Calculated properties

A neutral Sb-on-Pt antisite in SrPtSb [P-6m2] (under +0.75% of biaxial strain in the (0001) plane (on the ordered crystal's own axes), 24-atom cell, from the pure elements) was studied in PBEsol, where its defect formation energy equals 1.09 eV.
An isolated sheet of PtS4Se4Sn2Zr was studied in r2SCAN, where its computed energy band gap equals 0.90 eV.
Within r2SCAN, GePd6Si2 [P-6, #174] is found to have a computed energy band gap of 0.00 eV.
The (001) surface plane of rock-salt potassium fluoride (13.6 Å film) was studied in PBEsol, where its ionization potential equals 5.80 eV. Experiment gives KF (Fm-3m) an ionisation energy of 10.44 eV (photoelectric threshold).
Within rSCAN, the (010) surface plane of löllingite (iron diarsenide) (11.7 Å film) (remark: doubtful) is found to have a CBM depth below vacuum of 5.10 eV.
ZnCdNi4O8 [F-43m] was studied in PBEsol (remark: doubtful: the cell and its end members may not have kept one structure), where its alloy formation enthalpy from the Fd-3m parent compounds ZnNi2O4 and CdNi2O4 equals 12.91 meV/atom.
ordered Sc0.6Ga0.4N [C2/m, #12] was studied in r2SCAN, where its mean electronic dielectric constant ε_∞ equals 8.620.
Within PBE, the Br_Se defect (site 2 of 6) in ordered Mg0.5Zn0.5Se [P3m1, #156] (1 in 18) is found to have a substitutional energy of 1.32 eV.
A neutral O vacancy (next to 1 Ga and 3 In) in In2GaAlO6 [P-6m2] (30-atom cell, from the pure elements) was studied in LAK (remark: doubtful: it includes the strain energy of another functional's geometry), where its defect formation energy equals 5.08 eV.
Within PBE, B20 ruthenium monosilicide is found to have a volume per atom of 13.3 A^3/atom.
The (100) surface of Ga2PAs [C2/m] (19.7 Å film) was studied in GLLB-SC, where its computed smallest direct gap equals 0.494 eV. Experimentally, GaP0.5As0.5 (alloy, F-43m) has a smallest direct gap of 2.04 eV (polycrystal, 1e+17 carriers per cm³, 300 K, electroreflectance).
The P_O defect (4-fold site) in HInO2 [Pmn2_1, #31] (1 in 16) was studied in PBE, where its substitutional energy equals 5.47 eV.
The neutral Tl_i defect in thallium(I) iodide (TlI) [I4/mmm, #139] (under +1% of biaxial strain in the (001) plane, 32-atom cell, I-rich) was studied in r2SCAN (remark: doubtful: it includes the strain energy of another functional's geometry), where its defect formation energy equals 3.16 eV.
Within PBE, the (100) surface plane of CoCuNi [Imm2, #44] (6.1 Å film) is found to have a vacuum work function of 4.44 eV.
Within PBEsol, GaTh2 [I4/mcm, #140] is found to have a D(E) averaged from about 0.4 eV below to about 0.4 eV above E_F of 1.048 states/eV per atom.
Within PBE, the neutral v_Ti defect in Mo3N4Ti [P-6m2, #187] (under +1.5% of biaxial strain in the (0001) plane, 32-atom cell) is found to have an average outward relaxation of the first-neighbor shell around the defect of 0.087 Å and a largest displacement of a host atom of 0.194 Å.
Within PET-OMAD-S (machine-learned potential), the (10-11) surface plane of CdIr4 [R-3m, #166] (7.1 Å film) is found to have a specific surface energy of 2.32 J/m^2.
Within PBEsol, Ta substituting for V in TiVO4 [P-421m] (1 in 4) is found to have a D(E) averaged from about 0.4 eV below to about 0.4 eV above E_F of 0.350 states/eV per atom, a spin polarization near the Fermi level of 85.54 %, a total spin magnetic moment of the cell of 3.998 Bohr magnetons and a highest spin magnetic moment among all atomic sites of 1.239 Bohr magnetons.
ordered In0.5Ga0.5AlO3 [Cm, #8] was studied in PBE, where its ΔH_f equals -2.31 eV/atom.
Within PBEsol, the neutral Bi_Sb defect (site 3 of 3) in BiSb3Te6 [Cm, #8] (30-atom cell, from the pure elements) is found to have a defect formation energy of -0.22 eV.
The neutral Al_V defect (5-fold site) in AlC2V [P3m1, #156] (32-atom cell, from the pure elements) was studied in PBEsol (remark: doubtful: it includes the strain energy of another functional's geometry), where its defect formation energy equals 0.94 eV.
Within PBEsol, the (11-20) surface plane of ordered Ga0.2Al0.8P0.6Sb0.4 [R3m, #160] (6.1 Å film) is found to have a computed energy band gap of 0.00 eV.
C3InNb4 [P6_3/mmc, #194] was studied in PBE (remark: doubtful: it includes the strain energy of another functional's geometry), where its ΔH_f equals -0.56 eV/atom.
Within PBE, the (100) surface plane of ordered In0.5Ga0.5As0.5Sb0.5 [Pmm2, #25] (10.9 Å film) is found to have an ionization potential of 4.54 eV.
The (100) surface plane of tetragonal potassium hydrogen difluoride (5.6 Å film) was studied in PBEsol, where its ionization potential equals 8.51 eV.
ordered VSn0.25Ge0.75H [P-6m2, #187] was studied in PBEsol, where its computed energy band gap equals 0.00 eV.
Within PBE0@PBE, the neutral v_S defect (site 1 of 3) in 6H-zinc sulphide (36-atom cell) is found to have a computed maximum gap around the Fermi energy of 3.298 eV and a computed energy gap between occupied and unoccupied states of 3.298 eV. As measured, undoped ZnS (6H, P63mc) has a band gap of 3.84 eV.
Within PBEsol, ordered Cd0.25Hg0.75Te [P-43m, #215] is found to have a bulk modulus of 42 GPa.
The (100) surface plane of O'3-sodium nickelate (5.0 Å film) was studied in PBEsol, where its ionization potential equals 6.43 eV.
Within PBEsol, P4Ta [P4/mmm, #123] is found to have a ΔH_f of -0.29 eV/atom.
An isolated sheet of IPZn2 [R3m, #160] (3 layers) was studied in SevenNet-0+D3(BJ) (machine-learned potential), where its cleavage energy equals 0.30 J/m^2.
Within PBEsol, Ni4Rh [Immm, #71] is found to have a D(E) averaged from about 0.4 eV below to about 0.4 eV above E_F of 1.526 states/eV per atom, a spin polarization near the Fermi level of -41.81 % and a highest spin magnetic moment among all atomic sites of 0.674 Bohr magnetons.